1. dinickel silicide (space group #62), random distribution of nickel vacancies, 5% of Ni sites, equivalent to 3.1 per 100 total lattice sites: r²SCAN on PBEsol geometries rough share of the projected density of states at the Fermi level (on Si) 7 %, rough share of the projected density of states at the Fermi level (on Ni) 93 %
2. nickel monosilicide (space group #62), randomly distributed N interstitials, defect-to-lattice-site ratio 12.0:100: r²SCAN on PBEsol geometries (remark: a cell changed shape, which a film might not allow) rough share of the projected density of states at the Fermi level (on Ni) 80 %, rough share of the projected density of states at the Fermi level (on Si) 15 %, rough share of the projected density of states at the Fermi level (on N) 5 %
3. tantalum (space group #229), randomly distributed O interstitials, defect-to-lattice-site ratio 3.0:100: r²SCAN on PBEsol geometries rough share of the projected density of states at the Fermi level (on Ta) 100 %, rough share of the projected density of states at the Fermi level (on O) 0.0 %
4. cobalt disilicide (space group #225), randomly distributed H interstitials, defect-to-lattice-site ratio 5.8:100: r²SCAN on PBEsol geometries rough share of the projected density of states at the Fermi level (on Co) 78 %, rough share of the projected density of states at the Fermi level (on Si) 22 %, rough share of the projected density of states at the Fermi level (on H) 0.0 %
5. iridium monosilicide (space group #62), Ir randomly substituted for Si, 12% of Si sites, equivalent to 6.0 per 100 total lattice sites: r²SCAN on PBEsol geometries (remark: a cell changed shape, which a film might not allow) rough share of the projected density of states at the Fermi level (on Si) 8 %, rough share of the projected density of states at the Fermi level (on Ir) 92 %
6. ruthenium monosilicide (space group #221), random distribution of silicon vacancies, 12% of Si sites, equivalent to 6.1 per 100 total lattice sites: r²SCAN on PBEsol geometries rough share of the projected density of states at the Fermi level (on Si) 3 %, rough share of the projected density of states at the Fermi level (on Ru) 97 %
7. Al8Mo3 (space group #12), Al randomly substituted for Mo, 22% of Mo sites, equivalent to 6.1 per 100 total lattice sites: r²SCAN on PBEsol geometries rough share of the projected density of states at the Fermi level (on Al) 23 %, rough share of the projected density of states at the Fermi level (on Mo) 77 %
8. tantalum disilicide (space group #180), anti-site disordering, S_LRO = 0.90, versus 1 for the ordered crystal and 0 for random site occupancy: r²SCAN on PBEsol geometries rough share of the projected density of states at the Fermi level (on Ta) 81 %, rough share of the projected density of states at the Fermi level (on Si) 19 %
9. NiSi2 (space group Fm-3m), randomly placed Ge atoms on Si sites, 12.1 per 100 lattice sites, or 18% of the Si sites: r²SCAN on PBEsol geometries rough share of the projected density of states at the Fermi level (on Ni) 64 %, rough share of the projected density of states at the Fermi level (on Si) 26 %, rough share of the projected density of states at the Fermi level (on Ge) 10 %
10. amorphous phase of Ta30Al45N25, quenched from the melt: r²SCAN on PBEsol geometries (remark: a learned potential made the glass) rough share of the projected density of states at the Fermi level (on Ta) 81 %, rough share of the projected density of states at the Fermi level (on Al) 11 %, rough share of the projected density of states at the Fermi level (on N) 8 %
11. rhodium aluminide (space group #221), Ru randomly substituted for Rh, 12% of Rh sites, equivalent to 6.1 per 100 total lattice sites: r²SCAN on PBEsol geometries rough share of the projected density of states at the Fermi level (on Rh) 85 %, rough share of the projected density of states at the Fermi level (on Al) 3 %, rough share of the projected density of states at the Fermi level (on Ru) 12 %
12. Ru2Si (space group #62), Ru randomly substituted for Si, 19% of Si sites, equivalent to 6.2 per 100 total lattice sites: r²SCAN on PBEsol geometries rough share of the projected density of states at the Fermi level (on Si) 0.0 %, rough share of the projected density of states at the Fermi level (on Ru) 100 %
13. amorphous phase of Ni3Si, quenched from the melt: r²SCAN on PBEsol geometries (remark: one sample is partly crystalline; a learned potential made the glass) rough share of the projected density of states at the Fermi level (on Ni) 97 %, rough share of the projected density of states at the Fermi level (on Si) 3 %
14. OsAl (space group Pm-3m), randomly placed Al atoms on Os sites, 6.1 per 100 lattice sites, or 12% of the Os sites: r²SCAN on PBEsol geometries rough share of the projected density of states at the Fermi level (on Al) 1 %, rough share of the projected density of states at the Fermi level (on Os) 99 %
15. Al2Lu (space group Fd-3m), randomly placed Lu atoms on Al sites, 5.9 per 100 lattice sites, or 9% of the Al sites: r²SCAN on PBEsol geometries rough share of the projected density of states at the Fermi level (on Lu) 87 %, rough share of the projected density of states at the Fermi level (on Al) 13 %
16. titanium trialuminide (space group #139), anti-site disordering, D0_22 phase, LRO parameter η = 0.89, 1 = fully ordered, 0 = fully disordered: r²SCAN on PBEsol geometries rough share of the projected density of states at the Fermi level (on Ti) 87 %, rough share of the projected density of states at the Fermi level (on Al) 13 %